| compound | symmetry | system | functional | remark | result |
|---|---|---|---|---|---|
| zincblende Ge₀.₅Si₀.₅ | F-43m, cubic | interstitial aluminum atom, ordered model, charge +1, no free-carrier scattering | PBEsol (partly with r2SCAN force constants) + T-matrix and Boltzmann transport | the same calculation in r2SCAN missed its lab check on dopants that give free carriers; from a small supercell, whose images affect the defect strongly; the real, disordered material conducts heat much less well | lattice thermal conductivity at 300 K (1e17 defects/cm³) 109 W/(m K); lattice thermal conductivity at 300 K (1e18 defects/cm³) 107 W/(m K); lattice thermal conductivity at 300 K (1e19 defects/cm³) 97.6 W/(m K); lattice thermal conductivity at 300 K (1e20 defects/cm³) 61.8 W/(m K); lattice thermal conductivity at 300 K (1e21 defects/cm³) 26.6 W/(m K) |
| α-aluminum(III) oxide | - | phosphorus substitutional on aluminum, charge +2, no free-carrier scattering, 1e20 defects/cm³, averaged over directions | r2SCAN + T-matrix and Boltzmann transport | this method missed its lab check on dopants that give free carriers; the defect's scattering is probably a little low | lattice thermal conductivity at 300 K (with only the defect's force-constant change) 35.3 W/(m K) |